First-principles data

At the PET-OMAD-S (machine-learned potential) level, IrPt (No. 123) shows an energy of mixing from Pt and Ir in the Fm-3m structure of 89.18 meV/atom.